First-principles data

H absorbed interstitially just under the (101̄1) surface of Ru, H adlayer at 10.6 at./nm² (7 at./cell), most weakly held atom buried at its energetically preferred site 2.15–4.3 Å down, rest of the layer still on the surface by BEEF-vdW on rescaled rev-vdW-DF2 geometries (remark: the same calculation in rev-vdW-DF2 missed its lab check on pure metals) => energy with respect to surface-adsorbed H 0.87 eV
H absorbed interstitially just under the (100) surface of Cu, least tightly bound of 9 adsorbed H per cell (15.4 per nm²), incorporated at its most favorable site up to 2.15 Å into the slab, with the others kept on the surface by BEEF-vdW on rescaled rev-vdW-DF2 geometries (remark: the same calculation in rev-vdW-DF2 missed its lab check on pure metals; a host atom moved far off its site; metastable, as a structure with another adatom moved lies lower) => energy with respect to surface-adsorbed H -0.30 eV